DFT results

Crystal & Space group & Case & Method & Remark & Result \\
\hline
MgSnO2 & Pmn21 & on the lattice of CdSnO2 & HSE06@PBE & - & calculated smallest direct gap 3.284 eV \\
Ir4Ta4LaBa3 & I4mm & - & PET-MAD-S 1.6 (machine-learned potential) & - & shear modulus (Hill average) 25.42 GPa; Young's modulus (Hill average) 63.34 GPa; elastic constant C11 136.8 GPa; elastic constant C12 57.82 GPa; elastic constant C13 17.68 GPa; elastic constant C33 30.41 GPa \\
CsKTeSe & P3m1 & - & HSE06 & doubtful: two programs disagree under PBEsol & lattice constant c 6.701 Å \\
CdLa2O4 & Cmce & - & HSE06 & - & median energy of the optical transitions 9.049 eV \\